First-principles data

When Al1 B2 Hf2 Rh5 (P4/mbm, #127) is calculated with r2SCAN meta-GGA, the formation enthalpy is -0.94 eV/atom.
We ran r²SCAN shifted to the HSE06 gap with spin–orbit coupling on CsSrBiBr6 (P312) and found that its lowest photon energy with direct absorption coefficient α_dir ≥ 1 μm⁻¹ is 3.29 eV, its calculated absorption threshold measured from the band-gap energy is 0.03 eV, its lowest photon energy with direct absorption coefficient α_dir ≥ 10 μm⁻¹ is 3.39 eV, its direct optical absorption coefficient α at λ = 589 nm is 0.00 per μm and its theoretical maximum power conversion efficiency of a 0.5 μm thick solar cell from direct absorption is 2.3 %.
When Fe2 Ge2 Sc1 (Pbcm, #57) is calculated with r2SCAN meta-GGA, the shortest Fe–Ge bond length is 2.32 Å and the shortest Sc–Ge bond length is 2.84 Å.
When Mo1 Ni4 V1 (C2/m, #12) is calculated with r2SCAN meta-GGA, the CIELAB lightness L* is 83, the CIELAB a* is -1, the yellowness (b*) is -3 and the C* (CIELAB color) is 3.
We ran r²SCAN with spin–orbit coupling on Ca1 Cl9 Rb3 Sn2 (P-3m1, #164) and found that its spin-orbit-induced spin splitting in the valence band is 0.00 meV, its spin-splitting coefficient αVB is 0.00 eV Å, its conduction-band split-off energy is 0.45 eV, its spin splitting of the conduction band is 0.00 meV and its CB spin-splitting coefficient α is 0.00 eV Å.
We ran r²SCAN+rVV10 on NaBeInBr4 (P21/m) and found that its shortest Be–Br bond length is 2.18 Å, its shortest Na–Br bond length is 2.91 Å and its shortest In–Br bond length is 3.22 Å.
We ran r2SCAN meta-GGA on In1 Pt2 Sc1 Sr1 (I-4m2, #119) and found that its interband part of Im ε(ω) at a photon energy of 3 eV is 12 and its interband part of Im ε(ω) at a photon energy of 5 eV is 6.3.
We ran r²SCAN+rVV10 on Br8 K6 Sn1 (R-3, #148) and found that its E_hull is 32 meV/atom, its cohesive energy per atom is 3.11 eV/atom, its volumetric mass density is 3.20 g/cm3 and its formation energy E_f calculated with spin–orbit coupling (SOC) is -1.720 eV/atom.